Calculated properties

With PBE0-D3(BJ), we obtain for gaseous MoOF4 a center-to-ligand Mo-F distance of 1.833 Å, a center-to-ligand Mo-O distance of 1.636 Å, an IAO charge on the central Mo of 2.17 e and a partial atomic charge of the central Mo by Bader partitioning of 3.05 e. With ωB97M-V//r2SCAN+rVV10, we obtain for the reaction NH3(g) → NH2* + H* (dissociative adsorption) at two neighbouring top atoms (bare C and bare C) on 4H-SiC(0001̄) with H on all other sites (A = 0.98 nm² per surface cell) (remark: r2SCAN+rVV10 missed its lab check on barriers; a spin crossing wasn't calculated) a ΔE‡ (from the adsorbed state) of 0.11 eV, an energy of the transition state above the separated reactants of -1.27 eV and a reverse activation barrier E_a(rev) of 2.12 eV. With DD-r2SCAN, we obtain for Cr incorporated on the Al sublattice in corundum (Al₂O₃) (μ_tot(q = +1) = 2 μB, μ_tot(q = 0) = 3 μB) (remark: such barriers missed their lab check, and real ones can be far lower) a classical hole-capture energy barrier from the crossing of the configuration-coordinate curves, initial charge 0 of 0.14 eV and a Marcus barrier for hole capture in charge state 0 of 0.11 eV. Calculations on the gas-phase reaction Hf(tBu)(OMe)3 → HfH(OMe)3 + Me2C=CH2 with CCSD(T)//PBE0-D3(BJ) (remark: not checked against measurements) yield a ΔrH(298 K) of 91.1 kJ mol⁻¹. With r2SCAN + one-dimensional multiphonon theory with HSE06 coupling, we obtain for Se incorporated on the Si sublattice in zinc-blende Si₀.₅Ge₀.₅ (chemically ordered alloy, total spin moment of 1 μ_B in the +1 charge state and 0 μ_B in the 0 charge state) (remark: from an extrapolated curve; other routes probably dominate; such values missed their lab check badly, and real capture can be far faster) an electron-capture cross section of the +1 charge state at 300 K, direct multiphonon process of 4e-18 cm². With scalar-relativistic MP2, we obtain for the isolated neutral Si–Hf diatomic system (lowest electronic state obtained, classical binary collision, repulsive part of the potential only, energy in the centre-of-mass frame) (remark: not checked against measurements; less sure, as one determinant describes the pair poorly) a diffusion cross-section Q⁽¹⁾ at E = 100 eV of 3.93 Å², a diffusion cross-section Q⁽¹⁾ at E = 300 eV of 2.40 Å² and a diffusion cross-section Q⁽¹⁾ at E = 1000 eV of 1.23 Å². With LC-ωPBE-D3(BJ)/SMD//B3LYP-D4 with no outer waters, we obtain for the aqueous equilibrium [Hf(OH)2(H2O)6]²⁺ + C4H6O6 ⇌ [Hf(C4H4O6)(H2O)6]²⁺ + 2 H2O (ligand, in any protonation state: L-tartrate) (remark: not checked against measurements, and ωB97M-V/SMD's mean absolute error on binding constants is 8.1 log units) a log10(K_eq) at T = 25 °C of 8.7. Calculations on an O atom (bonded to 1 In, 1 Ga and 1 Zn; 2.67 Å from the defect) at an O vacancy (charge +2; the missing O was bonded to 1 In and 2 Ga; nearest metals In at 2.1 Å, Ga at 2.6 Å, Ga at 2.6 Å, In at 3.3 Å and Zn at 3.4 Å) in low-density a-InGaZnO₄ (ρ = 5.53 g/cm³) with LAK on r2SCAN geometries (remark: such values missed their lab check; a learned potential made the glass) yield a C_Q(¹⁷O) of 4.77 MHz. With r2SCAN + T-matrix and Boltzmann transport, we obtain for O on N's site in wurtzite InN [P63mc] (charge +1, no free-carrier scattering, 1e20 defects/cm³, averaged over directions) (remark: this method missed its lab check on dopants that give free carriers; the defect's scattering is probably a little low) a lattice thermal conductivity reduction at 300 K of 17 % and a 300 K thermal resistivity rise due to defects of 1.7 m K/kW. With r2SCAN-D4//ωB97X-D3(BJ), we obtain for the gas-phase dissociative electron attachment e⁻ + AlBr3(NCMe) → AlBr2(NCMe) + Br⁻ (NCMe: acetonitrile) (remark: not checked against measurements) an E_th (thermochemical, 0 K) of 1.10 eV. With optB88-vdW//r2SCAN+rVV10, we obtain for the reaction C4H12NSi* + H2 → C4H13NSi + H* at a full inhibitor layer of bis(dimethylamino)dimethylsilane (bound by SiMe2(NMe2)2 + H* → SiC4H12N* + C2H7N; 2.0 per nm²) on β-Si₃N₄(0001) surface terminated with 6.0 OH nm⁻² and 6.0 NH nm⁻² (A = 1.50 nm² per cell) (remark: r2SCAN+rVV10 missed its lab check on layers' densities and losses; the slab has a lower form) a barrier height measured from the adsorbed state of 2.64 eV, a saddle-point energy relative to the isolated reactants of 2.58 eV, a ΔE, separated reactants → adsorbed products of 1.12 eV, a ΔE_rxn (separated reactants → separated products) of 1.87 eV and a reaction energy for desorption of the gaseous product of 0.74 eV. With ωB97M-V/SMD//B3LYP-D4, we obtain for the aqueous cleavage of the Si-Cl bond of Si(OSiH3)(OH)2-Cl (a cluster model of SiO2 with leftover Cl) by acid hydrolysis with H3O⁺ (1 M etchant, 3 more waters treated explicitly, associative channel) (remark: this method missed its lab check; the change with temperature is unreliable; probably too high, as the hydronium must stay beside the bond) a Gibbs free energy of activation ΔG‡ at 80 °C for the greatest climb from the reactants or any previously reached minimum of 73.3 kJ mol⁻¹, a base-10 logarithm of the per-bond Eyring rate in s⁻¹ at 80 °C and an etchant concentration of 1 mol L⁻¹ of 2.0, a Gibbs free energy of activation ΔG‡ at 160 °C for the greatest climb from the reactants or any previously reached minimum of 90.9 kJ mol⁻¹ and a base-10 logarithm of the per-bond Eyring rate in s⁻¹ at 160 °C and an etchant concentration of 1 mol L⁻¹ of 2.0.